1. In4GaAl3P8 (Pm): DSH calculated widest gap near the Fermi level 2.082 eV, calculated gap between filled and empty levels 2.082 eV